HSE06-D3(BJ) gives the band of the Si-O stretch of OH bonded to Hf and Si (one mode per cell) at the reacting site after the step O-HfCl3* + H2O2 → O-HfCl2(OOH)* + HCl (earlier: HfCl4 binds at O-H and loses Cl as HCl) on (101)-oriented alpha-cristobalite SiO2 with 4.9 Q3 Si-OH surface sites per nm² (simulation cell of 1.6 nm²) (remark: the product may have lower forms) a bond length averaged over the stretching bonds of 1.676 Å.